Within PBE+D3(BJ), AlB3N3P (P3m1, trigonal) is found to have a density of states within about 0.2 eV of the Fermi level of 0.096 states/eV per atom.
Within DFT-LDA, ReSSe (R3m, rhombohedral) (in the WSSe lattice) is found to have a density of states within about 0.2 eV of the Fermi level of 0.917 states/eV per atom and a mean Fermi velocity of 2.571 10⁵ m/s.
Fe2Pt3Ni3 (Cmmm, orthorhombic) ([010] axis strained uniaxially by +3%) was studied in revPBE, where its density of states within about 0.2 eV of the Fermi level equals 0.794 states/eV per atom, its spin polarisation near the Fermi level equals -55.38 % and its largest spin moment on one atom equals 3.180 μB.
In2Ga2AsP3 (Imm2, orthorhombic) (at a pressure of 0.5 GPa) was studied in vdW-DF-cx, where its density of states within about 0.2 eV of the Fermi level equals 0.360 states/eV per atom.
Mo4Se3 (R-3m, rhombohedral) was studied in DFT-LDA, where its density of states within about 0.2 eV of the Fermi level equals 0.597 states/eV per atom.
Within WC, CuGaCd (Pmmm, orthorhombic) is found to have a density of states within about 0.2 eV of the Fermi level of 0.308 states/eV per atom and a mean Fermi velocity of 10.73 10⁵ m/s.
Within GGA-PBE, TaMoCo6 (P4/mmm, tetragonal) is found to have a density of states within about 0.2 eV of the Fermi level of 0.919 states/eV per atom.
C15 HfV2 (Fd-3m, cubic) was studied in TPSS, where its density of states within about 0.2 eV of the Fermi level equals 2.207 states/eV per atom.
Within r²SCAN, SnAs (Fm-3m, cubic) (in the SnP lattice) is found to have a density of states within about 0.2 eV of the Fermi level of 0.281 states/eV per atom and a mean Fermi velocity of 16.03 10⁵ m/s.
Within r²SCAN, infinite-layer CaCuO2 (+1.2% isotropic strain within the (001) plane) is found to have a density of states within about 0.2 eV of the Fermi level of 0.173 states/eV per atom and a mean Fermi velocity of 6.756 10⁵ m/s.
Within GGA-PBE, Nb3Ag (Pm-3m, cubic) is found to have a density of states within about 0.2 eV of the Fermi level of 1.349 states/eV per atom and a mean Fermi velocity of 3.598 10⁵ m/s.
bct Sn (I4/mmm, tetragonal) ([100] axis strained uniaxially by -2.4%) was studied in SCAN, where its density of states within about 0.2 eV of the Fermi level equals 0.512 states/eV per atom, its mean Fermi velocity equals 15.85 10⁵ m/s and its uniaxial stress, positive in tension equals -1.191 GPa.
Within WC, HfMnGe (P-62m, hexagonal) (remark: doubtful: the result may owe much to the strain of another method's geometry) is found to have a density of states within about 0.2 eV of the Fermi level of 0.958 states/eV per atom, a spin polarisation near the Fermi level of -42.74 % and a largest spin moment on one atom of 1.762 μB.
HfTaN2 (P-6m2) was studied in MS2, where its density of states within about 0.2 eV of the Fermi level equals 0.322 states/eV per atom.
Within SCAN, TiPtSi2 (Pmmm) is found to have a density of states within about 0.2 eV of the Fermi level of 0.510 states/eV per atom and a mean Fermi velocity of 4.888 10⁵ m/s.
Within GGA-PBE, CoRu2Cu (P-6m2, hexagonal) is found to have a density of states within about 0.2 eV of the Fermi level of 1.003 states/eV per atom, a mean Fermi velocity of 3.662 10⁵ m/s, a spin polarisation near the Fermi level of 14.92 % and a largest spin moment on one atom of 1.226 μB.